Compound, Case, Functional, Remark, Result
aqueous-phase deprotonation step [Si(C2O4)2(H2O)2] → [Si(C2O4)2(OH)(H2O)]⁻ + H⁺, "ligand, in any protonation state: oxalate", r2SCAN-D4/SMD//B3LYP-D4 with no outer waters and a literature proton hydration energy, the same calculation in ωB97M-V/SMD missed its lab check; the method's mean absolute error on like measurements is 4.0 log units, pKa at 25 °C -9.3
H⁺ dissociation from aqueous [Ni(C2H5O7P2)(H2O)4]⁻ to form [Ni(C2H4O7P2)(H2O)4]²⁻, "ligand, in any protonation state: 1-hydroxyethane-1,1-diphosphonate", ωB97M-V/SMD//B3LYP-D4 with no outer waters and a literature proton hydration energy, this method missed its lab check; the method's mean absolute error on like measurements is 4.1 log units, pKa at 25 °C 8.5; standard Gibbs energy of reaction at 25 °C 48.5 kJ/mol
loss of one H⁺ and 2 H2O from [Sn(NH3)(H2O)5]²⁺ to give [Sn(NH3)(OH)(H2O)2]⁺ in aqueous solution, -, ωB97M-V/SMD//B3LYP-D4 with 12 explicit outer waters, this method missed its lab check; the method's mean absolute error on like measurements is 1.6 log units, pKa at 25 °C 0.8; standard Gibbs energy of reaction at 25 °C 4.5 kJ/mol
the aqueous equilibrium C2H6NO2⁺ ⇌ C2H5NO2 + H⁺, "ligand, in any protonation state: acetohydroxamate", r2SCAN-D4/SMD//B3LYP-D4 with 12 explicit outer waters, the method's mean absolute error on like measurements is 2.0 log units, pKa at 25 °C 0.2
the aqueous equilibrium [Al(H2O)6]³⁺ ⇌ [Al(OH)(H2O)5]²⁺ + H⁺, -, ωB97M-V/C-PCM//B3LYP-D4 with no outer waters and a literature proton hydration energy, the same calculation in ωB97M-V/SMD missed its lab check, pKa at 25 °C -8.6
reaction [In(C3H4N2)(H2O)5]³⁺ ⇌ [In(C3H4N2)(OH)(H2O)4]²⁺ + H⁺ in aqueous solution, "ligand, in any protonation state: imidazole", ωB97M-V/SMD//B3LYP-D4 with 12 explicit outer waters, this method missed its lab check; the method's mean absolute error on like measurements is 1.6 log units, pKa at 25 °C 5.4; standard Gibbs energy of reaction at 25 °C 30.6 kJ/mol
aqueous-phase deprotonation step [CdF2(H2O)4] → [CdF2(OH)(H2O)3]⁻ + H⁺, -, PBE0-D3(BJ)/SMD//B3LYP-D4 with 12 explicit outer waters, the same calculation in ωB97M-V/SMD missed its lab check; the method's mean absolute error on like measurements is 2.2 log units, pKa at 25 °C 5.8
acid dissociation [Ga(C2H4NO2)(H2O)4]²⁺ ⇌ [Ga(C2H4NO2)(OH)(H2O)3]⁺ + H⁺ in water, "ligand, in any protonation state: glycinate", DLPNO-CCSD(T)/CBS//B3LYP-D4 plus ωB97M-V/SMD solvation with no outer waters and a literature proton hydration energy, the same calculation in ωB97M-V/SMD missed its lab check; the method's mean absolute error on like measurements is 4.4 log units, pKa at 25 °C -1.3
ionization of aqueous C8H6O4 to C8H5O4⁻ and H⁺, "ligand, in any protonation state: phthalate", ωB97M-V/SMD//B3LYP-D4 with 12 explicit outer waters plus a DLPNO-CCSD(T) correction found without them, the method's mean absolute error on like measurements is 1.0 log units, pKa at 25 °C 3.2
the aqueous equilibrium [BiF2(H2O)5]⁺ ⇌ [BiF2(OH)(H2O)2] + 2 H2O + H⁺, -, r2SCAN-D4/SMD//B3LYP-D4 with 12 explicit outer waters, the same calculation in ωB97M-V/SMD missed its lab check; the method's mean absolute error on like measurements is 2.6 log units, pKa at 25 °C 1.5
dissociation of protonated C3H7NO2 in water (C3H8NO2⁺ ⇌ C3H7NO2 + H⁺), "ligand, in any protonation state: β-alaninate", ωB97M-V/SMD//B3LYP-D4 with 12 explicit outer waters, the method's mean absolute error on like measurements is 1.1 log units, pKa at 25 °C 2.1; standard Gibbs energy of reaction at 25 °C 12.1 kJ/mol
acid dissociation [VOCl(H2O)4]⁺(aq) ⇌ [VOCl(OH)(H2O)2](aq) + H2O + H⁺(aq), -, r2SCAN-D4/SMD//B3LYP-D4 with 12 explicit outer waters, the same calculation in ωB97M-V/SMD missed its lab check; the method's mean absolute error on like measurements is 2.6 log units, pKa at 25 °C 0.1
acid dissociation [PtCl(H2O)3]⁺ ⇌ [PtCl(OH)(H2O)2] + H⁺ in water, -, PBE0-D3(BJ)/SMD//B3LYP-D4 with no outer waters and a literature proton hydration energy, the same calculation in ωB97M-V/SMD missed its lab check; the method's mean absolute error on like measurements is 4.1 log units, pKa at 25 °C 1.4
aqueous-phase deprotonation step [Co(C4H4O6)(H2O)3] → [Co(C4H3O6)(H2O)3]⁻ + H⁺, "ligand, in any protonation state: L-tartrate", PBE0-D3(BJ)/SMD//B3LYP-D4 with no outer waters and a literature proton hydration energy, the same calculation in ωB97M-V/SMD missed its lab check; the method's mean absolute error on like measurements is 4.1 log units, pKa at 25 °C 13.2
the aqueous equilibrium [CrF2(H2O)4]⁺ ⇌ [CrF2(OH)(H2O)3] + H⁺, -, r2SCAN-D4/SMD//B3LYP-D4 with no outer waters and a literature proton hydration energy, the same calculation in ωB97M-V/SMD missed its lab check; the method's mean absolute error on like measurements is 4.0 log units, pKa at 25 °C 4.3
aqueous dissociation ([Ga(C2HO4)(H2O)5]^2+ = [Ga(C2O4)(H2O)4]^+ + H2O + H^+), "ligand, in any protonation state: oxalate", r2SCAN-D4/SMD//B3LYP-D4 with no outer waters and a literature proton hydration energy, the same calculation in ωB97M-V/SMD missed its lab check; the method's mean absolute error on like measurements is 4.0 log units, pKa at 25 °C -7.2
the aqueous equilibrium [SnCl(OH)3(H2O)2] ⇌ [SnCl(OH)4(H2O)]⁻ + H⁺, -, ωB97M-V/SMD//B3LYP-D4 with 12 explicit outer waters plus a DLPNO-CCSD(T) correction found without them, the same calculation in ωB97M-V/SMD missed its lab check; the method's mean absolute error on like measurements is 1.9 log units, pKa at 25 °C 6.0
uptake of one H2O molecule by [SiF(OH)3](aq) yielding [SiF(OH)4]⁻(aq) plus H⁺(aq), -, LC-ωPBE-D3(BJ)/SMD//B3LYP-D4 with no outer waters and a literature proton hydration energy, the same calculation in ωB97M-V/SMD missed its lab check; the method's mean absolute error on like measurements is 4.1 log units, pKa at 25 °C 11.9
the aqueous equilibrium [In(NO3)(H2O)5]²⁺ ⇌ [In(NO3)(OH)(H2O)4]⁺ + H⁺, "ligand, in any protonation state: nitrate", LC-ωPBE-D3(BJ)/SMD//B3LYP-D4 with no outer waters and a literature proton hydration energy, the same calculation in ωB97M-V/SMD missed its lab check; the method's mean absolute error on like measurements is 4.1 log units, pKa at 25 °C 1.8
acid dissociation [Ti(OH)2(H2O)4]⁺ ⇌ [Ti(OH)3(H2O)3] + H⁺ in water, -, r2SCAN-D4/SMD//B3LYP-D4 with no outer waters and a literature proton hydration energy, the same calculation in ωB97M-V/SMD missed its lab check; the method's mean absolute error on like measurements is 4.0 log units, pKa at 25 °C 8.7
the aqueous equilibrium [Ru(C2H3N3)(H2O)5]²⁺ ⇌ [Ru(C2H2N3)(H2O)5]⁺ + H⁺, "ligand, in any protonation state: 1,2,4-triazole", PBE0-D3(BJ)/SMD//B3LYP-D4 with no outer waters and a literature proton hydration energy, the same calculation in ωB97M-V/SMD missed its lab check; the method's mean absolute error on like measurements is 4.1 log units, pKa at 25 °C 7.6
the aqueous equilibrium [NbO(C3H2O4)(OH)(H2O)2] ⇌ [NbO(C3H2O4)(OH)2(H2O)]⁻ + H⁺, "ligand, in any protonation state: malonate", ωB97M-V/SMD//B3LYP-D4 with 12 explicit outer waters, this method missed its lab check; the method's mean absolute error on like measurements is 1.6 log units, pKa at 25 °C 0.6; standard Gibbs energy of reaction at 25 °C 3.3 kJ/mol
aqueous-phase deprotonation step [NbF4(OH)(H2O)] → [NbOF4(H2O)]⁻ + H⁺, -, DLPNO-CCSD(T)/CBS//B3LYP-D4 plus ωB97M-V/SMD solvation with no outer waters and a literature proton hydration energy, the same calculation in ωB97M-V/SMD missed its lab check; the method's mean absolute error on like measurements is 4.4 log units, pKa at 25 °C -9.7
the aqueous equilibrium [CeF5(H2O)]²⁻ ⇌ [CeF5(OH)]³⁻ + H⁺, -, r2SCAN-D4/SMD//B3LYP-D4 with 12 explicit outer waters, "the same calculation in ωB97M-V/SMD missed its lab check; the method's mean absolute error on like measurements is 2.6 log units; Ce's f orbital was held fixed, which can move it by several kJ/mol", pKa at 25 °C 7.8